Relaxed structures from a DFT study of Ti on Si's site next to interstitial H in Si3N4 (P63/m)

They can include metastable forms and reference structures, such as a clean host or a free molecule. Learned potentials proposed many of the starting structures, and made any amorphous part.

A periodic cell (HN96Si71Ti, charge +1), relaxed in HSE06:
169
Lattice="0 -13.1593 0 11.3963 -6.5797 0 -3.7988 6.5797 11.6104" pbc="T T T"
N 8.617 -15.321 0.728
Si 5.386 -14.679 0.724
Si 10.025 -14.317 0.729
N 5.211 -12.955 0.725
N 1.37 -11.193 0.723
N 8.974 -11.187 0.737
Si -0.212 -10.493 0.724
Si 7.39 -10.487 0.728
N -0.001 -8.781 0.715
N 4.813 -8.755 0.712
Si 1.584 -8.101 0.716
Si 9.189 -8.089 0.722
Si 6.205 -7.722 0.654
N 1.411 -6.379 0.721
N 9.001 -6.37 0.725
N 5.168 -4.544 0.689
Si 3.571 -3.885 0.711
N 1.023 -2.176 0.719
N 3.79 -2.177 0.726
Si 2.415 -1.143 0.721
N 7.59 -8.763 0.786
N 6.185 -6.679 2.012
Si 3.98 -9.269 2.148
Si 6.009 -4.969 2.13
N 10.38 -17.575 2.179
Si 7.818 -15.801 2.182
N 6.222 -15.128 2.179
N 2.385 -13.365 2.176
N 10.014 -13.376 2.177
Si 5.168 -12.016 2.174
Si 9.83 -11.662 2.168
Si 2.201 -11.647 2.172
N 3.794 -10.979 2.162
N 6.582 -10.994 2.18
N 2.413 -8.554 2.166
N 10.045 -8.547 2.165
Si 1.393 -5.437 2.174
Si 8.968 -5.412 2.166
N 0.013 -4.395 2.175
N 2.787 -4.408 2.171
N 7.61 -4.353 2.18
Si 0.236 -2.689 2.168
N 8.619 -15.307 3.633
Si 5.388 -14.68 3.63
Si 10.033 -14.312 3.634
N 5.208 -12.955 3.63
N 8.995 -11.261 3.628
N 1.375 -11.191 3.624
Si 7.415 -10.62 3.625
Si -0.208 -10.491 3.626
N 0.004 -8.78 3.629
N 4.744 -8.785 3.624
Si 1.592 -8.107 3.628
Si 9.3 -8.073 3.621
Ti 6.169 -7.61 3.593
N 1.422 -6.382 3.628
N 8.958 -6.381 3.624
N 5.179 -4.622 3.626
Si 3.587 -3.911 3.627
N 1.026 -2.183 3.623
N 3.802 -2.198 3.627
Si 2.425 -1.156 3.621
N 7.707 -8.867 3.775
H 7.634 -8.812 4.836
Si 5.168 -12.018 5.086
Si 2.202 -11.647 5.074
N 3.796 -10.978 5.091
N 6.588 -11.007 5.085
Si 3.982 -9.268 5.101
N 2.415 -8.553 5.089
N -1.383 -6.795 5.092
Si 1.392 -5.437 5.082
Si 8.97 -5.414 5.084
Si -1.565 -5.083 5.09
Si 6.011 -4.989 5.115
N 0.012 -4.393 5.079
N 2.787 -4.409 5.082
N 7.609 -4.36 5.079
Si 0.241 -2.686 5.083
Si 7.818 -2.646 5.083
N 6.223 -1.97 5.082
N -1.333 -1.943 5.092
N 2.387 -0.207 5.068
N -1.017 2.162 5.073
N 6.191 -6.708 5.209
N 8.616 -15.322 6.537
N 5.208 -12.958 6.535
N 1.369 -11.192 6.521
N 8.979 -11.192 6.529
Si -0.213 -10.492 6.528
Si 7.391 -10.518 6.547
N 0 -8.781 6.538
N 4.816 -8.759 6.542
N 7.601 -8.771 6.483
Si 1.585 -8.102 6.541
Si 9.218 -8.079 6.546
Si -1.371 -7.737 6.543
N 1.412 -6.379 6.535
N 8.998 -6.369 6.532
Si 3.575 -3.892 6.541
N 1.031 -2.183 6.531
N 3.795 -2.183 6.53
Si 5.388 -1.523 6.536
Si 2.42 -1.147 6.519
Si 6.195 -7.718 6.596
N 5.168 -4.563 6.558
Si 5.171 -12.01 7.985
N 3.797 -10.967 7.985
N 6.577 -10.986 7.986
Si 4.005 -9.255 7.998
N 2.425 -8.549 7.989
N -1.405 -6.782 7.987
N 6.182 -6.775 8.027
Si 1.38 -5.429 7.986
Si -1.586 -5.063 7.988
Si 6.002 -5.045 8.001
N 0 -4.389 7.979
N 2.774 -4.401 7.989
N 7.594 -4.382 7.984
Si 0.218 -2.68 7.978
Si 7.808 -2.667 7.985
N -1.369 -1.97 7.984
N 6.223 -1.968 7.986
N 2.388 -0.198 7.961
Si -2.425 1.16 7.988
Si 2.204 1.524 7.972
N -1.024 2.174 7.977
Si 7.385 -10.487 9.439
N -0.003 -8.768 9.436
N 4.818 -8.756 9.445
N 7.595 -8.771 9.416
Si 1.588 -8.098 9.439
Si -1.381 -7.73 9.437
N 1.411 -6.373 9.437
N -2.427 -4.606 9.432
N 5.165 -4.604 9.449
Si 3.582 -3.903 9.439
N 1.019 -2.176 9.423
N 3.794 -2.189 9.442
Si -2.21 -1.517 9.434
Si 5.386 -1.518 9.434
Si 2.414 -1.15 9.401
N -2.394 0.205 9.432
N 5.205 0.205 9.434
N 1.367 1.979 9.416
Si -0.217 2.678 9.427
N -2.784 4.411 9.435
Si 6.214 -7.733 9.462
N 2.38 -0.194 10.833
Si 5.173 -12.003 10.88
N 3.796 -10.964 10.887
N 6.576 -10.987 10.885
Si 4.007 -9.249 10.893
N 2.426 -8.545 10.887
N -1.413 -6.778 10.883
N 6.194 -6.78 10.901
Si 1.378 -5.425 10.886
Si -1.592 -5.057 10.883
Si 6.006 -5.058 10.892
N -0.001 -4.386 10.879
N 2.778 -4.396 10.894
N 7.594 -4.385 10.886
Si 0.208 -2.675 10.869
Si 7.807 -2.673 10.882
N -1.376 -1.972 10.878
N 6.218 -1.97 10.888
Si -2.423 1.154 10.883
Si 2.201 1.535 10.863
N -1.028 2.18 10.876

A periodic cell (HN96Si71Ti, net moment 1 μB), relaxed in HSE06:
169
Lattice="0 -13.1593 0 11.3963 -6.5797 0 -3.7988 6.5797 11.6104" pbc="T T T"
Si 6.214 -7.714 0.643
N 8.616 -15.328 0.735
Si 5.386 -14.676 0.729
Si 10.025 -14.327 0.737
N 5.203 -12.951 0.728
N 1.375 -11.193 0.724
N 8.974 -11.19 0.749
Si -0.219 -10.511 0.728
Si 7.39 -10.476 0.738
N -0.005 -8.798 0.725
N 4.815 -8.759 0.698
N 7.601 -8.762 0.71
Si 1.577 -8.109 0.708
Si 9.199 -8.094 0.721
N 1.412 -6.385 0.719
N 9.002 -6.373 0.717
N 5.167 -4.523 0.682
Si 3.573 -3.882 0.709
N 1.046 -2.192 0.709
N 3.792 -2.172 0.727
Si 2.419 -1.141 0.717
N 6.188 -6.668 1.943
Si 3.983 -9.258 2.125
Si 6.002 -5.002 2.125
N 10.371 -17.609 2.184
Si 7.813 -15.806 2.187
N 6.226 -15.114 2.181
N 2.389 -13.359 2.172
N 10.033 -13.387 2.18
Si 5.188 -12.008 2.178
Si 9.83 -11.672 2.18
Si 2.21 -11.639 2.173
N 3.809 -10.961 2.186
N 6.58 -10.985 2.187
N 2.407 -8.557 2.162
N 10.1 -8.507 2.15
Si 1.395 -5.44 2.173
Si 8.935 -5.432 2.167
N 0.017 -4.4 2.176
N 2.791 -4.412 2.17
N 7.6 -4.349 2.181
Si 0.25 -2.688 2.161
N 8.616 -15.304 3.635
Si 5.391 -14.674 3.631
Si 10.029 -14.315 3.639
N 5.203 -12.952 3.629
N 8.992 -11.323 3.635
N 1.378 -11.184 3.62
Si 7.446 -10.559 3.631
Si -0.22 -10.51 3.624
N 7.808 -8.931 3.625
N -0.007 -8.798 3.632
N 4.668 -8.594 3.629
Si 1.573 -8.124 3.629
Si 9.278 -8.148 3.624
H 4.249 -7.658 3.629
Ti 6.552 -7.491 3.628
N 1.437 -6.394 3.629
N 8.852 -6.424 3.626
N 5.177 -4.625 3.63
Si 3.595 -3.913 3.628
N 1.049 -2.198 3.62
N 3.807 -2.196 3.625
Si 2.431 -1.156 3.617
Si 5.188 -12.008 5.081
Si 2.21 -11.639 5.067
N 3.809 -10.961 5.067
N 6.581 -10.985 5.076
Si 3.983 -9.258 5.134
N 2.407 -8.556 5.097
N -1.364 -6.807 5.1
Si 1.395 -5.44 5.084
Si 8.935 -5.432 5.085
Si -1.567 -5.093 5.09
Si 6.003 -5.001 5.135
N 0.016 -4.4 5.079
N 2.791 -4.413 5.086
N 7.601 -4.348 5.082
Si 0.249 -2.689 5.08
Si 7.814 -2.645 5.083
N 6.226 -1.955 5.081
N -1.298 -1.928 5.097
N 2.389 -0.199 5.061
N -1.025 2.131 5.065
N 6.188 -6.667 5.313
N 8.616 -15.325 6.537
N 5.203 -12.952 6.53
N 1.375 -11.189 6.513
N 8.973 -11.194 6.522
Si -0.219 -10.509 6.521
Si 7.389 -10.478 6.526
N -0.004 -8.795 6.541
N 7.6 -8.763 6.543
Si 9.197 -8.094 6.525
Si -1.37 -7.745 6.546
N 1.412 -6.384 6.54
N 9.002 -6.373 6.534
Si 3.574 -3.882 6.547
N 1.045 -2.195 6.53
N 3.792 -2.173 6.521
Si 5.387 -1.517 6.533
Si 2.418 -1.143 6.512
N 4.816 -8.759 6.561
Si 1.578 -8.108 6.551
Si 6.214 -7.714 6.613
N 5.169 -4.523 6.579
Si 5.178 -12.004 7.98
N 3.795 -10.968 7.982
N 6.579 -10.983 7.977
Si 4.007 -9.256 8.009
N 2.423 -8.552 7.996
N -1.404 -6.784 7.986
Si 1.377 -5.428 7.988
Si -1.594 -5.062 7.979
Si 5.996 -5.051 8.008
N -0.004 -4.392 7.976
N 2.772 -4.402 7.993
N 7.593 -4.386 7.988
Si 0.212 -2.68 7.969
Si 7.805 -2.672 7.982
N -1.369 -1.97 7.976
N 6.228 -1.958 7.982
N 2.379 -0.196 7.951
Si -2.428 1.151 7.983
Si 2.203 1.524 7.97
N -1.024 2.167 7.975
N 6.168 -6.776 8.061
Si 7.381 -10.486 9.433
N -0.004 -8.769 9.438
N 7.593 -8.773 9.444
Si 1.587 -8.098 9.445
Si -1.383 -7.731 9.435
N 1.408 -6.374 9.44
N -2.43 -4.608 9.428
Si 3.582 -3.902 9.444
N 1.019 -2.184 9.413
N 3.795 -2.188 9.418
Si -2.212 -1.522 9.424
Si 5.388 -1.517 9.431
Si 2.412 -1.152 9.387
N -2.392 0.201 9.432
N 5.203 0.206 9.428
N 1.367 1.985 9.411
Si -0.218 2.677 9.423
N -2.779 4.404 9.429
N 4.817 -8.764 9.458
Si 6.212 -7.734 9.478
N 5.166 -4.599 9.461
N 2.367 -0.196 10.806
Si 5.169 -12.008 10.879
N 3.792 -10.969 10.887
N 6.576 -10.996 10.883
Si 4.004 -9.256 10.902
N 2.428 -8.538 10.892
N -1.417 -6.777 10.879
N 6.193 -6.783 10.918
Si 1.381 -5.424 10.889
Si -1.594 -5.057 10.877
Si 6.003 -5.059 10.904
N -0.003 -4.389 10.879
N 2.779 -4.4 10.898
N 7.595 -4.39 10.888
Si 0.208 -2.676 10.86
Si 7.813 -2.676 10.878
N -1.377 -1.977 10.873
N 6.231 -1.965 10.879
Si -2.423 1.15 10.881
Si 2.195 1.528 10.864
N -1.028 2.178 10.874

A periodic cell (HN96Si71Ti, charge -1), relaxed in HSE06:
169
Lattice="0 -13.1593 0 11.3963 -6.5797 0 -3.7988 6.5797 11.6104" pbc="T T T"
Si 6.193 -7.761 0.612
N 8.613 -15.324 0.735
Si 5.384 -14.678 0.732
Si 10.019 -14.317 0.745
N 5.201 -12.952 0.726
N 1.372 -11.183 0.718
N 8.972 -11.194 0.734
Si -0.214 -10.491 0.725
Si 7.386 -10.49 0.723
N -0.001 -8.778 0.73
N 4.812 -8.799 0.687
N 7.597 -8.78 0.686
Si 1.592 -8.105 0.723
Si 9.185 -8.1 0.719
N 1.413 -6.379 0.723
N 9.014 -6.377 0.725
N 5.179 -4.55 0.724
Si 3.593 -3.895 0.725
N 1.023 -2.178 0.714
N 3.789 -2.176 0.729
Si 2.412 -1.145 0.722
N 6.125 -6.734 1.907
N 10.385 -17.573 2.18
Si 7.807 -15.818 2.187
N 6.225 -15.109 2.184
N 10.008 -13.371 2.187
N 2.368 -13.347 2.166
Si 5.178 -11.998 2.176
Si 9.81 -11.652 2.18
Si 2.214 -11.621 2.17
N 3.803 -10.959 2.168
N 6.587 -10.992 2.176
Si 4.028 -9.235 2.184
N 2.427 -8.549 2.169
N 10.053 -8.54 2.158
Si 1.384 -5.428 2.174
Si 8.97 -5.418 2.172
Si 6.02 -5.072 2.215
N 0 -4.394 2.174
N 2.758 -4.38 2.169
N 7.614 -4.358 2.162
Si 0.225 -2.683 2.164
N 8.619 -15.313 3.635
Si 5.38 -14.669 3.63
Si 10.028 -14.313 3.639
N 5.2 -12.944 3.628
N 1.381 -11.174 3.624
N 8.973 -11.245 3.631
Si -0.206 -10.485 3.628
Si 7.403 -10.502 3.629
N 0.009 -8.773 3.633
N 7.709 -8.831 3.626
N 4.791 -8.726 3.63
Si 1.605 -8.102 3.63
Si 9.243 -8.115 3.625
Ti 6.352 -7.505 3.629
N 1.419 -6.376 3.628
N 8.999 -6.388 3.629
H 6.807 -5.842 3.63
N 5.113 -4.554 3.63
Si 3.552 -3.869 3.628
N 1.019 -2.176 3.62
N 3.779 -2.157 3.625
Si 2.403 -1.129 3.617
Si 6.02 -5.071 5.045
Si 5.177 -11.999 5.081
Si 2.213 -11.621 5.078
N 3.803 -10.959 5.087
N 6.586 -10.991 5.081
Si 4.028 -9.235 5.076
N 2.427 -8.549 5.091
N -1.389 -6.792 5.093
Si 1.384 -5.429 5.081
Si 8.971 -5.417 5.085
Si -1.587 -5.074 5.082
N -0.001 -4.395 5.075
N 2.758 -4.382 5.086
N 7.615 -4.358 5.102
Si 0.224 -2.684 5.076
Si 7.809 -2.658 5.083
N -1.345 -1.961 5.092
N 6.226 -1.95 5.077
N 2.367 -0.188 5.067
N -1.011 2.167 5.077
N 6.123 -6.734 5.351
N 8.614 -15.32 6.537
N 5.201 -12.954 6.53
N 1.373 -11.18 6.53
N 8.968 -11.198 6.529
Si -0.213 -10.489 6.532
Si 7.384 -10.49 6.534
N 0 -8.776 6.54
Si 1.593 -8.105 6.537
Si 9.183 -8.099 6.53
Si -1.375 -7.736 6.54
N 1.411 -6.38 6.532
N 9.016 -6.375 6.532
N 5.182 -4.548 6.537
Si 3.595 -3.897 6.53
N 1.022 -2.182 6.524
N 3.788 -2.178 6.518
Si 5.384 -1.52 6.527
Si 2.41 -1.147 6.506
N 4.811 -8.8 6.573
N 7.596 -8.779 6.567
Si 6.191 -7.76 6.645
N 2.369 -0.204 7.948
Si 5.171 -12.014 7.984
N 3.788 -10.985 8.003
N 6.575 -10.996 7.985
Si 3.998 -9.274 8.007
N 2.42 -8.556 7.994
N -1.407 -6.785 7.988
Si 1.38 -5.429 7.98
Si -1.594 -5.063 7.98
Si 5.993 -5.06 7.975
N -0.004 -4.394 7.97
N 2.779 -4.408 7.98
N 7.593 -4.391 7.988
Si 0.205 -2.681 7.968
Si 7.803 -2.678 7.978
N -1.377 -1.974 7.981
N 6.225 -1.962 7.979
Si -2.425 1.151 7.983
Si 2.196 1.517 7.984
N -1.024 2.174 7.982
N 6.17 -6.787 8.069
Si 7.376 -10.49 9.435
N -0.006 -8.772 9.439
Si 1.586 -8.102 9.441
Si -1.385 -7.735 9.434
N 1.406 -6.379 9.431
N -2.435 -4.612 9.428
N 5.171 -4.604 9.443
Si 3.586 -3.911 9.431
N 1.012 -2.193 9.413
N 3.791 -2.196 9.409
Si -2.216 -1.524 9.431
Si 5.383 -1.525 9.428
Si 2.406 -1.162 9.38
N -2.388 0.201 9.434
N 5.204 0.198 9.435
N 1.365 1.975 9.43
Si -0.216 2.673 9.434
N -2.784 4.402 9.428
N 4.811 -8.773 9.46
N 7.588 -8.777 9.452
Si 6.204 -7.74 9.486
N 2.369 -0.209 10.798
Si 5.168 -12.012 10.886
N 3.789 -10.976 10.893
N 6.573 -10.992 10.887
Si 4 -9.264 10.905
N 2.424 -8.542 10.892
N -1.424 -6.784 10.88
N 6.188 -6.782 10.919
Si 1.376 -5.432 10.883
Si -1.6 -5.063 10.877
Si 6.005 -5.059 10.89
N -0.01 -4.404 10.862
N 2.779 -4.416 10.882
N 7.597 -4.39 10.886
Si 0.199 -2.693 10.864
Si 7.807 -2.676 10.879
N -1.38 -1.978 10.877
N 6.224 -1.972 10.878
Si -2.417 1.152 10.885
Si 2.19 1.516 10.897
N -1.023 2.178 10.885

A periodic cell (HN96Si71Ti, charge +1), relaxed in DD-r2SCAN (24.8% exact exchange):
169
Lattice="0 -13.1054 0 11.3496 -6.5527 0 -3.7832 6.5527 11.5686" pbc="T T T"
N 8.579 -15.261 0.726
Si 5.363 -14.618 0.723
Si 9.982 -14.262 0.728
N 5.189 -12.901 0.723
N 1.366 -11.15 0.721
N 8.939 -11.144 0.736
Si -0.209 -10.452 0.722
Si 7.362 -10.447 0.726
N -0.001 -8.747 0.714
N 4.792 -8.722 0.71
Si 1.577 -8.067 0.714
Si 9.15 -8.055 0.72
Si 6.178 -7.694 0.652
N 1.405 -6.352 0.719
N 8.963 -6.343 0.723
N 5.149 -4.527 0.687
Si 3.559 -3.871 0.709
N 1.017 -2.17 0.717
N 3.775 -2.17 0.725
Si 2.403 -1.142 0.719
N 7.559 -8.729 0.783
N 6.16 -6.654 2.003
Si 3.961 -9.233 2.141
Si 5.986 -4.953 2.123
N 10.339 -17.503 2.172
Si 7.784 -15.736 2.175
N 6.194 -15.065 2.172
N 2.375 -13.315 2.169
N 9.974 -13.325 2.17
Si 5.148 -11.966 2.167
Si 2.192 -11.603 2.165
Si 9.791 -11.619 2.161
N 6.557 -10.95 2.173
N 3.778 -10.936 2.155
N 2.401 -8.52 2.159
N 10.002 -8.512 2.158
Si 1.389 -5.415 2.167
Si 8.932 -5.389 2.159
N 0.013 -4.379 2.168
N 2.778 -4.39 2.164
N 7.578 -4.335 2.173
Si 0.233 -2.679 2.16
N 8.582 -15.246 3.621
Si 5.365 -14.619 3.618
Si 9.991 -14.257 3.622
N 5.186 -12.901 3.617
N 8.96 -11.216 3.616
N 1.371 -11.148 3.612
Si 7.386 -10.58 3.612
Si -0.205 -10.45 3.614
N 4.721 -8.754 3.611
N 0.004 -8.746 3.617
Si 1.584 -8.073 3.616
Si 9.261 -8.039 3.608
Ti 6.142 -7.581 3.581
N 1.416 -6.356 3.616
N 8.919 -6.355 3.611
N 5.16 -4.606 3.614
Si 3.575 -3.898 3.614
N 1.02 -2.177 3.611
N 3.787 -2.191 3.615
Si 2.413 -1.156 3.609
N 7.676 -8.833 3.758
H 7.601 -8.776 4.812
Si 5.148 -11.969 5.069
Si 2.193 -11.603 5.057
N 6.563 -10.962 5.067
N 3.78 -10.935 5.074
Si 3.963 -9.232 5.084
N 2.403 -8.519 5.072
N -1.377 -6.771 5.074
Si 1.388 -5.415 5.064
Si 8.934 -5.391 5.067
Si -1.558 -5.067 5.073
Si 5.988 -4.972 5.098
N 0.012 -4.377 5.062
N 2.778 -4.392 5.065
N 7.577 -4.342 5.062
Si 0.237 -2.676 5.065
Si 7.783 -2.635 5.065
N 6.195 -1.961 5.064
N -1.33 -1.936 5.074
N 2.377 -0.211 5.05
N -1.011 2.153 5.055
N 6.167 -6.683 5.194
N 8.579 -15.261 6.514
N 5.186 -12.904 6.513
N 1.365 -11.149 6.498
N 8.944 -11.149 6.506
Si -0.21 -10.451 6.506
Si 7.364 -10.477 6.525
N -0.001 -8.746 6.515
N 4.794 -8.726 6.52
N 7.569 -8.737 6.462
Si 1.578 -8.068 6.518
Si 9.179 -8.045 6.523
Si -1.367 -7.709 6.52
N 1.406 -6.352 6.513
N 8.961 -6.342 6.509
N 5.15 -4.546 6.535
Si 3.563 -3.878 6.518
N 1.025 -2.177 6.509
N 3.779 -2.176 6.507
Si 5.365 -1.515 6.513
Si 2.408 -1.146 6.497
Si 6.168 -7.69 6.574
Si 0.214 -2.67 7.95
N 2.378 -0.202 7.933
Si 2.195 1.513 7.944
N -1.018 2.165 7.949
Si 5.151 -11.96 7.957
N 3.781 -10.923 7.957
N 6.551 -10.942 7.958
Si 3.985 -9.218 7.971
N 2.413 -8.515 7.961
N -1.399 -6.759 7.959
N 6.157 -6.752 7.999
Si 1.376 -5.407 7.958
Si -1.579 -5.046 7.96
Si 5.978 -5.029 7.973
N 0 -4.373 7.951
N 2.765 -4.383 7.961
N 7.563 -4.366 7.956
Si 7.773 -2.657 7.957
N -1.366 -1.962 7.956
N 6.195 -1.96 7.958
Si -2.413 1.156 7.96
Si 7.358 -10.446 9.406
N -0.003 -8.734 9.403
N 4.796 -8.723 9.412
N 7.563 -8.737 9.383
Si 1.581 -8.064 9.405
Si -1.377 -7.702 9.404
Si 6.186 -7.705 9.429
N 1.405 -6.347 9.404
N -2.416 -4.59 9.398
N 5.146 -4.587 9.416
Si 3.57 -3.889 9.406
N 1.012 -2.17 9.389
N 3.778 -2.181 9.409
Si -2.202 -1.51 9.401
Si 5.363 -1.511 9.401
Si 2.402 -1.149 9.367
N -2.385 0.205 9.399
N 5.183 0.205 9.401
N 1.363 1.968 9.383
Si -0.214 2.665 9.393
N -2.774 4.39 9.401
Si 5.154 -11.953 10.842
N 3.78 -10.921 10.849
N 6.551 -10.942 10.846
N 2.413 -8.51 10.849
N -1.407 -6.754 10.845
Si 1.374 -5.403 10.847
Si -1.585 -5.041 10.844
N -0.001 -4.37 10.841
N 7.563 -4.369 10.848
Si 0.204 -2.665 10.831
Si 7.773 -2.663 10.843
N -1.372 -1.965 10.84
N 6.19 -1.962 10.849
N 2.37 -0.197 10.795
Si -2.411 1.15 10.844
Si 2.193 1.524 10.824
N -1.021 2.17 10.838
Si 3.987 -9.213 10.855
N 6.169 -6.756 10.862
Si 5.982 -5.041 10.853
N 2.768 -4.379 10.856

A periodic cell (HN96Si71Ti, net moment 1 μB), relaxed in DD-r2SCAN (24.8% exact exchange):
169
Lattice="0 -13.1054 0 11.3496 -6.5527 0 -3.7832 6.5527 11.5686" pbc="T T T"
Si 6.183 -7.683 0.642
N 8.576 -15.265 0.733
Si 5.36 -14.611 0.727
Si 9.98 -14.269 0.736
N 5.178 -12.894 0.726
N 1.369 -11.148 0.722
N 8.937 -11.144 0.748
Si -0.218 -10.467 0.726
Si 7.359 -10.432 0.737
N -0.007 -8.76 0.723
N 4.791 -8.724 0.696
N 7.567 -8.724 0.709
Si 1.567 -8.072 0.707
Si 9.158 -8.056 0.72
N 1.404 -6.355 0.717
N 8.961 -6.343 0.715
N 5.146 -4.503 0.678
Si 3.558 -3.865 0.707
N 1.037 -2.183 0.707
N 3.774 -2.162 0.725
Si 2.404 -1.137 0.715
N 6.158 -6.639 1.934
Si 3.961 -9.219 2.117
N 10.055 -8.469 2.143
Si 5.975 -4.981 2.116
N 10.328 -17.534 2.176
Si 7.775 -15.74 2.18
N 6.196 -15.05 2.174
N 2.377 -13.306 2.165
N 9.989 -13.333 2.172
Si 5.165 -11.955 2.171
Si 2.199 -11.594 2.166
Si 9.788 -11.626 2.173
N 3.79 -10.915 2.178
N 6.552 -10.938 2.18
N 2.392 -8.52 2.155
Si 1.388 -5.415 2.166
Si 8.898 -5.406 2.16
N 0.014 -4.381 2.169
N 2.779 -4.392 2.163
N 7.566 -4.33 2.174
Si 0.244 -2.676 2.154
N 8.576 -15.242 3.623
Si 5.365 -14.61 3.619
Si 9.984 -14.258 3.627
N 5.178 -12.895 3.617
N 8.954 -11.278 3.623
N 1.371 -11.139 3.608
Si -0.219 -10.467 3.612
Si 7.415 -10.515 3.619
N 7.778 -8.896 3.613
N -0.01 -8.761 3.62
N 4.644 -8.565 3.617
Si 1.563 -8.087 3.617
Si 9.239 -8.111 3.611
H 4.236 -7.628 3.617
Ti 6.519 -7.463 3.616
N 1.428 -6.364 3.617
N 8.814 -6.393 3.614
N 5.157 -4.606 3.617
Si 3.581 -3.897 3.616
N 1.041 -2.19 3.608
N 3.789 -2.187 3.613
Si 2.417 -1.153 3.605
Si 2.199 -11.593 5.049
N 3.79 -10.915 5.05
N 2.376 -0.2 5.043
N -1.022 2.126 5.048
Si 5.165 -11.955 5.064
N 6.553 -10.938 5.058
Si 3.961 -9.22 5.117
N 2.392 -8.519 5.079
N -1.361 -6.781 5.083
Si 1.388 -5.415 5.067
Si 8.898 -5.406 5.067
Si -1.562 -5.074 5.072
Si 5.975 -4.98 5.119
N 0.013 -4.381 5.061
N 2.78 -4.393 5.069
N 7.566 -4.329 5.064
Si 0.243 -2.677 5.062
Si 7.776 -2.633 5.066
N -1.296 -1.917 5.079
N 6.196 -1.944 5.064
N 6.157 -6.638 5.298
N 8.576 -15.262 6.514
N 5.179 -12.895 6.508
N 1.368 -11.144 6.491
N 8.936 -11.148 6.499
Si -0.218 -10.465 6.498
Si 7.359 -10.434 6.503
N -0.007 -8.758 6.518
N 4.791 -8.724 6.538
N 7.566 -8.725 6.519
Si 1.568 -8.071 6.528
Si 9.156 -8.057 6.503
Si -1.369 -7.715 6.523
N 1.403 -6.354 6.517
N 8.962 -6.343 6.511
Si 3.559 -3.865 6.525
N 1.037 -2.186 6.508
N 3.774 -2.162 6.499
Si 5.361 -1.506 6.511
Si 2.403 -1.139 6.489
Si 6.183 -7.683 6.59
N 5.147 -4.503 6.558
N 6.551 -10.935 7.949
N -0.007 -4.373 7.948
Si 0.206 -2.668 7.941
N -1.369 -1.959 7.948
N 2.366 -0.197 7.923
Si 2.192 1.517 7.941
N -1.021 2.161 7.947
Si 5.156 -11.952 7.952
N 3.777 -10.922 7.954
Si 3.985 -9.216 7.982
N 2.408 -8.515 7.968
N -1.401 -6.758 7.958
N 6.139 -6.749 8.033
Si 1.37 -5.403 7.96
Si -1.59 -5.042 7.951
Si 5.969 -5.031 7.981
N 2.759 -4.381 7.966
N 7.559 -4.367 7.961
Si 7.768 -2.66 7.954
N 6.197 -1.947 7.954
Si -2.419 1.15 7.955
Si 7.35 -10.443 9.399
N -0.007 -8.732 9.405
N 4.792 -8.728 9.425
N 7.559 -8.736 9.41
Si 1.577 -8.061 9.411
Si -1.382 -7.7 9.401
Si 6.182 -7.703 9.445
N 1.399 -6.344 9.407
N -2.421 -4.589 9.395
N 5.144 -4.58 9.429
Si 3.568 -3.885 9.411
N 1.01 -2.175 9.38
N 3.777 -2.178 9.385
Si -2.207 -1.512 9.391
Si 5.362 -1.507 9.398
Si 2.397 -1.148 9.354
N -2.386 0.204 9.399
N 5.179 0.209 9.395
N 1.361 1.977 9.377
Si -0.218 2.666 9.39
N -2.773 4.386 9.396
Si 5.147 -11.956 10.841
N 3.773 -10.922 10.848
N 6.548 -10.948 10.844
N -1.414 -6.751 10.841
Si -1.589 -5.038 10.839
N -0.006 -4.37 10.841
Si 0.202 -2.664 10.822
Si 7.775 -2.664 10.84
N -1.377 -1.966 10.835
N 6.201 -1.954 10.841
N 2.354 -0.196 10.768
Si -2.414 1.149 10.842
Si 2.184 1.521 10.824
N -1.025 2.172 10.835
Si 3.982 -9.216 10.863
N 2.413 -8.501 10.854
N 6.164 -6.756 10.879
Si 1.374 -5.398 10.85
Si 5.977 -5.04 10.866
N 2.767 -4.379 10.859
N 7.561 -4.37 10.85
